interstitial H near the interface of HfO2 on GaN(0001), 3.9 Å into the amorphous HfO2 from interface 1, the Ga face, (0001), of GaN against HfO2, bonded to 1 O at charge +1, bonded to 3 Hf at charge -1 | HSE06 (remark: one site in one model; shallow levels aren't counted; includes a wider rearrangement of the stack) | equilibrium defect charge state across the full band gap of GaN: 1 e
C on N's site with added H near the interface of pseudomorphic Al0.25Ga0.75N on GaN(0001), 3.6 Å into the Al0.25Ga0.75N from interface 1, the Ga face, (0001), of GaN against Al0.25Ga0.75N | HSE06 (remark: one site in one model; shallow levels aren't counted) | equilibrium defect charge state across the full band gap of GaN: 0.00 e